Simulation summary

crystal	space group	case	method	remark	result
the gas-phase dissociation GaF3(NHMe2)⁺ (in loosely held pieces) → GaF2(NHMe2)⁺ + F	-	-	ωB97M-V//ωB97X-D3(BJ)	not checked against measurements	dissociation energy at 0 K 2.90 eV
clean TiN (100) facet	-	reaction [C2H3O2]* + Mo(C6H6)2 → [C2H3O2]Mo(C6H6)* + C6H6 at a full inhibitor layer of acetic acid (bound by AcOH → C2H3O2* + ½ H2; 5.6 per nm²), less one molecule per cell,, cell footprint 1.78 nm²	optB88-vdW//r²SCAN+rVV10	not checked against measurements; a structure isn't fully relaxed; its electronic state is in doubt	reaction energy from the separated reactants to the adsorbed products -1.33 eV
Ir/TaN/Ir trilayer of fcc Ir(111) and Ta-terminated rock-salt TaN(111), 15 atomic planes thick	-	layers named in order from the bottom, domain matching 4:3:4 in surface cells, strain within 0.7%, close-packed rows offset in azimuth by 30° then 30° relative to the preceding layer, two leads crystallographically aligned	GGA-PBEsol	the same calculation in r2SCAN missed its lab check; an idealized interface; a lower structure may exist	work of adhesion between the TaN and the upper Ir 6.32 J m⁻²
W	Im$\bar{3}$m	Al randomly substituted for W, 3.0 for every 100 atomic sites of the perfect crystal	GGA-PBEsol	-	DOS at E$_F$ 0.42 states/(eV atom)
pristine Co(0001)	-	MoO2Cl2 adsorbed on a full inhibitor layer of acetic acid (bound by AcOH → C2H3O2* + ½ H2; 6.8 per nm²), at a gas pressure of 10 Pa, in a 1.47 nm² simulation cell	transition-state theory on r²SCAN+rVV10	not checked against measurements; the adsorbed precursor is ionized, so this holds only at about one per cell; with estimated vibrations	log10 θ$_{eq}$ of the intact molecule at 400 °C, neglecting reactions -7.5
cyclo[CCHCHCHCHCH]_ad → CHCHCHCHCHC_ad on the (111) surface of Ni	-	-	rev-vdW-DF2	not checked against measurements	reaction energy with each species adsorbed separately 0.11 eV
V_O near the interface of m-HfO$_2$ (001) over amorphous SiO$_2$	-	6.0 Å into the amorphous SiO2 from interface 1, total charge 0, reaction: Si-Si + H2O → Si-OH + H-Si	RPBE	one path at one site in one model; may include a change elsewhere in the stack; not checked against measurements	energy change from the isolated neutral site and gaseous H$_2$O to the initial state 0.35 eV; TS energy referenced to the separated reactants, neutral site and gas-phase H$_2$O 2.12 eV; ΔE$_{FS}$ vs. neutral site + H$_2$O(g) -0.16 eV
Si(110):H with one H bonded to each outermost Si	-	reaction Si-H* + HfCl4 → Si-HfCl3* + HCl (ligand exchange on a hydrogen-ended surface), cell cross-section 1.25 nm² parallel to the surface	RPBE//r²SCAN+rVV10	not checked against measurements	barrier height referenced to the adsorbed state 2.39 eV; ΔE‡ measured from the infinitely separated reactants 2.65 eV; E$_a$,rev (from adsorbed products) 0.57 eV; overall activation energy, largest rise from any state to a later one, with desorption included 2.65 eV
organosilicate glass (SiCOH) with one methyl group to three Si (modelled as Si30C10O55H30)	-	one N2 molecule	transition-state theory on PBE0-D3(BJ) on r²SCAN+rVV10 geometries	not checked against measurements; the glass is a bond-switching model; uncertain by an order of magnitude or more; a real film may be far more permeable; in some cells what the saddle joins is unconfirmed, or the top is approximate, as no saddle converged, or the barrier is only a lower bound for its path	log10 permeability in mol/(m s Pa) at 25 °C (dilute-gas limit, median of 5 cells) -23.6; log10 permeability in mol/(m s Pa) at 200 °C (dilute-gas limit, median of 5 cells) -20.3; log10 permeability in mol/(m s Pa) at 400 °C (dilute-gas limit, median of 5 cells) -18.6
the reaction OH* → H* + O* on Ru(10-11)	-	-	harmonic transition-state theory on r²SCAN+rVV10//rev-vdW-DF2	the same calculation in rev-vdW-DF2 missed its lab check on barriers	200 °C forward rate constant, log10(k/s⁻¹) 5.8; 300 °C forward rate constant, log10(k/s⁻¹) 7.1; 400 °C forward rate constant, log10(k/s⁻¹) 8.0; log10 of the backward rate constant in site⁻¹ s⁻¹ at 300 °C and unit coverages 1.2
the reaction H2O* + I* → HI* + OH* on Ru/Si-terminated CsCl-type RuSi(110)	-	-	optB88-vdW//rev-vdW-DF2	the same calculation in rev-vdW-DF2 missed its lab check	activation energy E$_a$ (reference: reactants adsorbed separately) 0.94 eV
C$_2$H$_4$NO$_2$⁻ binding to [Au(H$_2$O)$_4$]³⁺ in water (giving [Au(C$_2$H$_5$NO$_2$)(OH)(H$_2$O)$_2$]²⁺ + H$_2$O)	-	ligand, in any protonation state: glycinate	ωB97M-V/SMD//B3LYP-D4 with 12 explicit outer waters	this method missed its lab check; the method's mean absolute error on like measurements is 1.8 log units; a structure keeps a stray imaginary mode	log₁₀ K$_{bind}$ (25 °C) 19.4; standard Gibbs free energy of reaction at 25 °C -110.5 kJ mol⁻¹